Relaxed structures from a DFT study of S on As's site at the As core of the 90° Shockley partial in AlAs (F-43m)

They can include metastable forms and reference structures, such as a clean host or a free molecule. Learned potentials proposed many of the starting structures, and made any amorphous part.

The defect in the dipole's cell (Al288As287S, net moment 1 μB), relaxed in r2SCAN:
576
Lattice="19.6482 -19.728 0.0167 22.0094 19.728 -0.0284 0 0 16.0645" pbc="T T T"
As 10.985 -10.291 0.011
As 24.895 -10.248 0.006
Al 20.302 -9.452 0.006
As 20.343 -6.99 0.008
As 27.224 -6.999 0.015
Al 22.663 -6.157 0.008
Al 29.531 -6.215 0.033
Al 8.612 -6.136 0.011
As 29.585 -3.769 0.048
As 8.52 -3.677 0.014
As 22.788 -3.698 0.011
Al 3.817 -2.866 0.002
Al 18.216 -2.877 0.004
Al 25.11 -2.856 0.004
As 18.586 -0.434 -0.004
As 25.446 -0.41 0
Al 1.104 0.416 0.002
Al 7.928 0.405 0.043
As 28.185 2.838 0.013
As 35.463 2.829 -0.011
As 21.196 2.873 0.004
Al 23.528 3.71 0.007
Al 16.693 3.761 0.004
As 30.645 6.062 0.014
As 16.758 6.2 0.006
As 23.636 6.171 0.004
Al 32.975 6.939 -0.015
Al 19.056 7.005 0.002
Al 25.966 6.988 0.009
As 12.153 9.436 -0.012
As 19.07 9.455 -0.001
As 26 9.453 -0.002
Al 14.454 10.236 0.014
Al 21.371 10.284 -0.008
Al 28.33 10.268 0.002
As 14.424 12.683 0.042
As 21.327 12.743 -0.021
As 28.302 12.737 -0.014
Al 16.719 13.493 -0.02
Al 23.634 13.567 -0.021
As 3.444 -0.418 0.068
Al 30.591 3.557 0.051
Al 31.886 -3.034 0.203
Al 13.978 0.619 0.256
As 32.372 -0.625 0.641
Al 11.651 0.611 1.358
As 34.697 -0.613 1.706
Al 12.193 -6.075 1.949
As 12.262 -3.585 1.857
Al 39.333 0.43 1.947
As 10.968 2.935 1.924
As 16.977 -16.846 1.994
Al 19.288 -16.017 2.008
As 19.172 -13.56 2.01
As 26.063 -13.525 1.994
Al 14.47 -12.774 2.009
Al 21.483 -12.737 2.014
As 14.474 -10.289 2.008
As 21.451 -10.278 2.013
As 28.334 -10.271 2.002
Al 16.811 -9.458 2.014
Al 30.65 -9.52 2.013
Al 9.828 -9.417 2.023
Al 23.757 -9.445 2.016
As 30.643 -7.092 2.022
As 16.858 -6.987 2.019
As 23.787 -6.99 2.018
As 9.844 -6.919 2.015
Al 19.196 -6.167 2.018
Al 26.096 -6.176 2.018
As 5.036 -3.675 2.017
As 19.33 -3.703 2.026
As 26.185 -3.719 2.019
Al 35.137 -3.031 1.98
Al 21.67 -2.863 2.019
Al 28.492 -2.923 2.036
Al 14.704 -2.825 1.985
As 28.763 -0.464 1.984
As 21.983 -0.41 2.022
Al 17.554 0.407 2.033
Al 24.32 0.437 1.996
As 4.225 2.868 1.996
As 17.771 2.866 2.011
As 24.675 2.884 2.021
Al 34.18 3.572 1.993
Al 20.075 3.704 2.017
Al 27.044 3.688 2.025
Al 6.484 3.756 1.963
Al 13.232 3.805 1.969
As 34.14 6.072 1.989
As 13.295 6.238 2.005
As 20.181 6.163 2.011
As 27.133 6.156 2.019
Al 29.487 6.937 2.027
Al 8.708 7.021 1.959
Al 15.605 6.994 2.008
Al 22.491 6.999 2.012
As 15.612 9.436 2.016
As 29.517 9.43 2.008
As 22.524 9.461 2.003
Al 17.91 10.255 2.006
Al 24.842 10.289 2.004
As 17.871 12.707 1.996
As 24.814 12.754 1.992
Al 20.161 13.548 1.988
Al 27.136 13.587 1.996
As 20.046 16.006 1.965
Al 22.332 16.849 1.97
As 22.006 19.304 1.978
Al 32.935 -6.311 2.103
Al 7.36 -2.799 2.054
As 15.279 -0.429 2.056
Al 4.647 0.423 2.053
As 31.746 2.758 2.117
As 32.893 -3.883 2.225
As 7.029 -0.348 2.183
Al 31.019 0.388 2.414
As 11.804 -0.397 3.67
Al 35.74 0.409 3.813
Al 11.201 -2.772 3.924
As 38.127 -0.424 3.888
Al 9.853 3.8 3.94
As 20.446 -16.853 4.015
Al 22.745 -16.025 4.025
As 15.676 -13.572 4.011
As 22.63 -13.569 4.022
Al 18.002 -12.745 4.016
Al 24.925 -12.739 4.017
As 10.991 -10.283 4.026
As 17.98 -10.282 4.018
As 24.884 -10.289 4.021
Al 20.302 -9.458 4.021
Al 27.186 -9.489 4.014
Al 13.316 -9.414 4.008
As 27.183 -7.053 4.024
As 20.344 -6.997 4.023
As 13.341 -6.921 3.989
Al 29.499 -6.338 4.028
Al 22.661 -6.162 4.024
Al 15.701 -6.135 4.025
Al 8.688 -6.021 4.026
As 29.483 -3.922 4.02
As 36.289 -3.771 4.004
As 15.806 -3.665 4.035
As 22.784 -3.703 4.027
As 8.72 -3.501 4.032
Al 3.803 -2.874 4.016
Al 18.191 -2.863 4.033
Al 25.103 -2.874 4.026
As 3.471 -0.419 4.028
As 25.381 -0.418 4.023
Al 1.141 0.422 3.995
Al 14.092 0.399 4.011
Al 27.689 0.412 3.961
As 14.324 2.868 3.962
As 21.2 2.876 4.031
As 35.45 2.852 3.975
As 7.562 3.01 3.998
Al 16.625 3.69 4.003
Al 23.531 3.716 4.028
Al 37.792 3.693 3.966
As 16.723 6.146 4.014
As 9.854 6.24 3.961
As 23.645 6.18 4.022
Al 12.152 7.024 4.005
Al 19.029 6.972 4.015
Al 25.977 7.005 4.022
Al 32.987 6.951 4.004
As 19.057 9.428 4.009
As 12.15 9.455 4.02
As 26.022 9.477 4.012
Al 14.468 10.203 4.034
Al 21.359 10.269 4.01
Al 28.358 10.308 4.01
As 21.321 12.729 3.996
As 28.365 12.799 3.998
Al 16.725 13.501 4.009
Al 23.627 13.559 3.996
As 23.508 16.017 3.98
Al 18.885 16.851 3.959
As 18.57 -0.418 4.089
Al 20.907 0.423 4.06
As 28.202 2.841 4.051
Al 30.617 3.614 4.119
As 30.645 6.1 4.065
As 14.456 12.633 4.064
Al 31.701 -3.054 4.221
Al 8.049 0.613 4.271
As 31.182 -0.636 4.743
Al 10.384 0.628 5.353
As 28.902 -0.611 5.829
As 34.849 -0.484 5.857
Al 39.306 0.419 5.912
As 10.968 2.955 5.929
As 16.959 -16.855 6.006
Al 19.279 -16.028 6.021
As 19.166 -13.567 6.027
As 26.063 -13.52 6.041
Al 14.513 -12.731 6.021
Al 21.478 -12.745 6.03
As 14.494 -10.258 6.013
As 21.445 -10.285 6.031
As 28.338 -10.27 6.025
Al 23.751 -9.454 6.027
Al 30.648 -9.497 6.047
Al 9.83 -9.415 6.035
Al 16.828 -9.446 6.026
As 16.872 -6.982 6.023
As 23.778 -7.001 6.034
As 9.844 -6.918 6.032
Al 19.209 -6.165 6.032
Al 26.089 -6.206 6.036
Al 12.192 -6.081 6.018
As 26.163 -3.756 6.04
As 5.018 -3.701 6.018
As 19.346 -3.705 6.032
As 12.253 -3.589 6.018
Al 28.475 -3.031 6.021
Al 21.687 -2.866 6.042
Al 35.137 -2.948 5.994
Al 7.332 -2.82 6.023
As 4.223 2.875 6.026
As 17.732 2.866 6.026
As 24.676 2.89 6.041
Al 13.247 3.749 5.954
Al 20.057 3.696 6.032
Al 27.033 3.703 6.037
Al 34.276 3.689 6.022
Al 6.489 3.761 6.029
As 13.287 6.192 6.004
As 20.168 6.157 6.028
As 27.13 6.168 6.035
As 34.197 6.155 6.01
Al 8.712 7.017 5.983
Al 15.596 6.969 6.021
Al 22.484 6.992 6.028
As 15.615 9.409 6.038
As 22.518 9.454 6.02
As 29.512 9.456 6.027
Al 17.912 10.237 6.017
Al 24.838 10.279 6.019
As 17.883 12.686 6.005
As 24.805 12.742 6.006
Al 20.164 13.553 6
Al 27.127 13.568 6.001
As 20.048 16.015 5.971
Al 22.335 16.857 5.984
As 22.014 19.315 5.963
As 30.642 -7.062 6.057
Al 32.95 -6.313 6.08
As 32.925 -3.879 6.131
Al 14.665 -2.83 6.063
As 6.801 -0.411 6.132
As 15.002 -0.374 6.15
As 22.034 -0.417 6.058
Al 4.509 0.417 6.077
Al 17.401 0.419 6.08
Al 24.359 0.44 6.053
As 31.946 2.828 6.133
Al 29.476 6.974 6.053
Al 32.631 0.447 6.369
As 10.358 -0.387 7.696
Al 35.975 0.391 7.839
Al 10.867 -2.811 7.945
Al 9.875 3.791 7.941
As 20.435 -16.854 8.034
Al 22.733 -16.021 8.043
As 15.681 -13.563 8.033
As 22.633 -13.56 8.04
Al 18.007 -12.738 8.038
Al 24.919 -12.693 8.034
As 10.991 -10.276 8.047
As 17.982 -10.272 8.038
As 24.899 -10.245 8.037
Al 20.306 -9.451 8.041
Al 13.327 -9.441 8.028
Al 27.209 -9.444 8.032
As 13.371 -6.963 8.007
As 20.35 -6.987 8.044
As 27.233 -6.992 8.045
Al 15.723 -6.16 8.035
Al 22.671 -6.156 8.047
Al 8.621 -6.127 8.043
As 36.296 -3.804 7.98
As 8.537 -3.659 8.046
As 15.857 -3.698 8.035
Al 3.82 -2.864 8.036
Al 18.224 -2.877 8.046
As 18.583 -0.43 8.046
As 25.584 -0.416 7.994
As 38.279 -0.437 7.952
Al 1.102 0.417 8.039
Al 27.972 0.417 7.997
As 35.475 2.824 8.012
As 7.633 2.891 8.018
As 21.192 2.874 8.042
As 28.246 2.86 8.021
As 14.347 3.029 8.019
Al 16.673 3.746 8.036
Al 23.528 3.71 8.048
Al 37.797 3.701 8.001
As 9.853 6.227 7.991
As 16.738 6.187 8.039
As 23.635 6.171 8.04
Al 12.157 7 8.015
Al 19.042 6.998 8.035
Al 25.969 6.986 8.046
Al 32.991 6.959 8.024
As 12.152 9.437 8.032
As 19.062 9.45 8.033
As 26.003 9.453 8.032
Al 14.464 10.205 8.045
Al 21.365 10.282 8.026
Al 28.332 10.277 8.036
As 21.324 12.743 8.014
As 28.308 12.748 8.02
Al 16.729 13.479 8.007
Al 23.633 13.569 8.014
As 23.517 16.029 7.998
Al 18.897 16.828 7.983
Al 29.544 -6.205 8.062
As 22.809 -3.693 8.05
As 29.611 -3.741 8.062
Al 25.139 -2.861 8.053
As 3.448 -0.416 8.102
Al 7.993 0.431 8.087
Al 20.92 0.42 8.055
Al 30.644 3.618 8.107
As 30.655 6.105 8.055
As 14.445 12.641 8.069
Al 31.94 -3.045 8.186
Al 14.073 0.631 8.201
As 32.532 -0.642 8.596
Al 11.521 0.639 9.572
As 34.792 -0.625 9.72
As 12.255 -3.602 9.903
As 16.974 -16.848 10.032
Al 19.287 -16.017 10.043
As 19.174 -13.559 10.045
As 26.065 -13.514 10.028
Al 14.476 -12.774 10.043
Al 21.485 -12.733 10.047
As 14.478 -10.288 10.042
As 21.458 -10.273 10.047
As 28.336 -10.26 10.039
Al 16.815 -9.455 10.048
Al 12.192 -6.091 9.988
Al 35.174 -3.051 10.001
Al 14.686 -2.852 10.019
Al 24.45 0.418 10.044
Al 39.31 0.427 9.994
As 4.231 2.873 10.03
As 17.751 2.872 10.044
As 24.698 2.875 10.044
As 10.959 2.979 9.97
Al 34.194 3.566 10.029
Al 20.066 3.707 10.048
Al 6.487 3.769 10.004
Al 13.236 3.818 10.04
As 27.142 6.14 10.047
As 34.15 6.068 10.021
As 13.292 6.244 10.043
As 20.172 6.165 10.044
Al 8.709 7.03 9.998
Al 22.487 7 10.045
As 29.515 9.439 10.043
As 22.522 9.463 10.036
Al 17.908 10.257 10.042
Al 24.841 10.29 10.037
As 17.868 12.709 10.035
As 24.814 12.756 10.025
Al 20.157 13.55 10.023
Al 27.137 13.592 10.03
As 20.039 16.008 10.003
Al 22.326 16.851 10.005
As 21.988 19.305 10.01
Al 30.646 -9.496 10.054
Al 9.829 -9.417 10.06
Al 23.765 -9.437 10.05
As 30.636 -7.06 10.069
As 16.865 -6.982 10.055
As 23.805 -6.98 10.052
As 9.841 -6.919 10.051
Al 32.949 -6.342 10.113
Al 19.206 -6.163 10.054
Al 26.115 -6.159 10.054
As 5.041 -3.669 10.052
As 19.35 -3.698 10.062
As 26.229 -3.701 10.061
Al 21.699 -2.858 10.061
Al 28.544 -2.898 10.078
Al 7.365 -2.793 10.087
As 15.186 -0.424 10.095
As 22.068 -0.41 10.053
As 28.887 -0.445 10.078
Al 4.656 0.428 10.081
Al 17.507 0.419 10.054
Al 27.068 3.665 10.062
Al 29.487 6.95 10.069
Al 15.606 6.993 10.052
As 15.612 9.433 10.061
As 32.938 -3.926 10.191
As 7.053 -0.338 10.206
As 31.768 2.759 10.153
Al 31.182 0.352 10.325
As 11.815 -0.417 11.783
As 38.095 -0.427 11.941
Al 35.683 0.37 11.922
As 20.446 -16.849 12.048
As 15.671 -13.581 12.047
Al 13.316 -9.42 12.043
As 13.341 -6.926 12.027
Al 3.797 -2.872 12.05
Al 11.187 -2.803 11.971
As 3.454 -0.419 12.042
Al 1.125 0.423 12.023
As 35.441 2.826 12.015
As 14.326 2.878 12.018
As 21.201 2.874 12.049
As 7.559 3.018 12.037
Al 37.779 3.681 12.006
Al 9.848 3.808 12.022
As 9.855 6.246 12
As 23.647 6.173 12.046
Al 32.989 6.939 12.039
Al 12.152 7.032 12.05
Al 25.98 6.996 12.049
As 19.055 9.432 12.046
As 26.022 9.471 12.04
Al 21.357 10.272 12.043
Al 28.355 10.308 12.046
As 21.317 12.731 12.031
As 28.361 12.799 12.033
Al 16.718 13.51 12.049
Al 23.623 13.56 12.029
As 23.502 16.018 12.014
Al 18.875 16.853 12.001
Al 22.745 -16.017 12.057
As 22.636 -13.559 12.054
Al 17.998 -12.748 12.051
Al 24.931 -12.721 12.053
As 10.992 -10.292 12.059
As 17.982 -10.283 12.051
As 24.901 -10.267 12.055
Al 20.306 -9.454 12.054
Al 27.202 -9.45 12.051
As 20.358 -6.992 12.056
As 27.218 -7.003 12.063
Al 22.678 -6.151 12.061
Al 29.523 -6.223 12.076
Al 15.7 -6.133 12.057
Al 8.684 -6.025 12.064
As 29.548 -3.78 12.101
As 36.276 -3.764 12.059
As 15.803 -3.659 12.068
As 22.824 -3.693 12.064
As 8.71 -3.503 12.07
Al 18.191 -2.862 12.059
Al 25.153 -2.853 12.084
S 32.035 -0.706 12.15
As 18.544 -0.413 12.097
As 25.532 -0.411 12.082
Al 14.093 0.418 12.113
Al 20.906 0.42 12.058
As 28.211 2.837 12.094
Al 16.63 3.697 12.053
Al 23.539 3.707 12.051
As 30.649 6.095 12.092
As 16.723 6.151 12.056
Al 19.029 6.977 12.052
As 12.149 9.465 12.052
Al 14.465 10.218 12.077
As 14.446 12.651 12.108
Al 31.82 -2.997 12.15
Al 27.915 0.371 12.199
Al 30.601 3.607 12.151
Al 8.04 0.621 12.312
Al 10.351 0.617 13.444
As 16.954 -16.857 14.043
As 14.484 -10.279 14.046
As 5.011 -3.706 14.049
As 34.747 -0.46 13.992
Al 39.286 0.414 13.957
As 10.982 2.944 13.984
Al 13.266 3.745 14.034
As 34.173 6.102 14.044
As 13.29 6.192 14.04
Al 8.712 7.026 14.021
As 22.52 9.451 14.049
Al 24.838 10.275 14.047
As 17.876 12.694 14.044
As 24.803 12.738 14.035
Al 20.159 13.556 14.036
Al 27.123 13.565 14.035
As 20.039 16.018 14.012
Al 22.327 16.858 14.019
As 22.002 19.317 13.997
Al 19.274 -16.027 14.053
As 19.167 -13.565 14.06
As 26.063 -13.515 14.074
Al 14.489 -12.757 14.054
Al 21.48 -12.738 14.062
As 21.454 -10.276 14.063
As 28.34 -10.259 14.056
Al 16.819 -9.455 14.056
Al 30.647 -9.477 14.075
Al 9.829 -9.421 14.066
Al 23.762 -9.436 14.06
As 16.868 -6.988 14.052
As 23.804 -6.979 14.068
As 30.639 -7.04 14.086
As 9.842 -6.924 14.066
Al 32.932 -6.252 14.114
Al 19.205 -6.167 14.059
Al 26.116 -6.153 14.074
Al 12.19 -6.08 14.054
As 19.343 -3.707 14.055
As 26.246 -3.7 14.089
As 12.251 -3.587 14.061
Al 21.685 -2.866 14.06
Al 35.125 -2.903 14.052
Al 7.32 -2.814 14.064
Al 14.665 -2.806 14.098
Al 28.548 -2.812 14.115
As 6.752 -0.413 14.138
As 22.023 -0.417 14.056
Al 4.478 0.416 14.092
Al 17.384 0.417 14.112
Al 24.355 0.429 14.053
As 31.883 2.718 14.13
As 4.216 2.877 14.056
As 17.747 2.863 14.059
As 24.673 2.883 14.065
Al 34.226 3.615 14.052
Al 20.065 3.694 14.056
Al 27.032 3.702 14.077
Al 6.482 3.765 14.07
As 20.174 6.156 14.057
As 27.127 6.168 14.065
Al 15.596 6.98 14.066
Al 22.488 6.989 14.054
Al 29.476 6.962 14.083
As 15.611 9.424 14.079
As 29.512 9.447 14.058
Al 17.91 10.245 14.054
As 32.895 -3.805 14.172
As 15 -0.357 14.231
As 29.167 -0.448 14.152
Al 32.3 0.259 14.273
As 10.219 -0.412 15.723
Al 35.933 0.393 15.912
As 13.367 -6.97 16.039
As 36.277 -3.791 16.03
Al 10.837 -2.796 15.971
As 38.251 -0.434 15.999
Al 27.81 0.381 15.974
As 7.627 2.88 16.045
Al 37.785 3.702 16.033
Al 9.876 3.778 15.994
As 9.853 6.22 16.019
Al 12.157 6.999 16.046
As 23.517 16.026 16.027
Al 18.881 16.833 16.025
As 20.432 -16.855 16.064
Al 22.728 -16.022 16.074
As 15.676 -13.564 16.065
As 22.631 -13.561 16.071
Al 18.002 -12.739 16.068
Al 24.917 -12.696 16.068
As 17.978 -10.274 16.068
Al 13.319 -9.448 16.057
Al 27.203 -9.447 16.064
Al 15.717 -6.161 16.063
As 15.853 -3.701 16.061
Al 20.905 0.421 16.056
As 14.409 3.016 16.055
